- PbGe3Sn8S8Te2Se2 (space group Cm): PBEsol formation energy -0.4 eV atom⁻¹
- Sn2GeZnO4 (space group Pm): rVV10 formation energy -1.3 eV atom⁻¹
- ordered Sn0.125Ge0.6875Si0.1875 (space group Pm): r2SCAN formation energy 0.1 eV atom⁻¹
- ZnCdMg2O4 (space group Cm): HSE06 formation energy -2.0 eV atom⁻¹
- Co3Zr2Hf (space group P-3m1): PBEsol (remark: doubtful) formation energy -0.3 eV atom⁻¹
- Ga2ZnPdLa (space group I-4m2): SevenNet-0 (machine-learned potential) formation energy -0.7 eV atom⁻¹
- In2Pd9Ta (space group I4/mmm): HSE06 (remark: doubtful: it includes the strain energy of another functional's geometry) formation energy -0.7 eV atom⁻¹
- AuLa2Ge (space group Fm-3m): HSE06 (remark: doubtful: it includes the strain energy of another functional's geometry) formation energy -0.8 eV atom⁻¹
- W4SnS10 (space group Cm), sheet, 1 layer: HSE06+D3(BJ) (remark: doubtful: it includes the strain energy of another functional's geometry) formation energy -0.6 eV atom⁻¹
- AlIn2Sc3N6 (space group Amm2): HSE06 formation energy -1.1 eV atom⁻¹
- SnZrTe10 (space group Amm2): PET-OMat-S (machine-learned potential) (remark: doubtful: it includes the strain energy of another functional's geometry) formation energy -0.2 eV atom⁻¹
- BeSiAs2 (space group Pmn21): SOGGA11 formation energy -0.2 eV atom⁻¹